harmonic transition-state theory on rev-vdW-DF2 gives scission of surface-bound CHC(C)C(CH<sub>3</sub>)CO into surface-bound CCC(CH<sub>3</sub>)CO and CH on Ru(10-15) (remark: this method missed its lab check on barriers) a 200 °C forward rate constant, log10(k/s⁻¹) of 0.1, a 300 °C forward rate constant, log10(k/s⁻¹) of 2.3, a 400 °C forward rate constant, log10(k/s⁻¹) of 3.8 and a log10(k<sub>rev</sub>/s⁻¹) at 300 °C, per site at unit coverages of -1.4.
harmonic transition-state theory on optB88-vdW//rev-vdW-DF2 predicts that the step in which adsorbed BH<sub>3</sub> and adsorbed F react to give adsorbed BH<sub>2</sub> and adsorbed HF on Mo(110) (remark: the same calculation in rev-vdW-DF2 missed its lab check on barriers) has a base-10 logarithm of the per-site forward rate constant in s⁻¹ at 200 °C and unit coverages of -4.1, a base-10 logarithm of the per-site forward rate constant in s⁻¹ at 300 °C and unit coverages of -0.9, a base-10 logarithm of the per-site forward rate constant in s⁻¹ at 400 °C and unit coverages of 1.4 and a log10(k<sub>rev</sub>/s⁻¹) at 300 °C, per site at unit coverages of 10.7.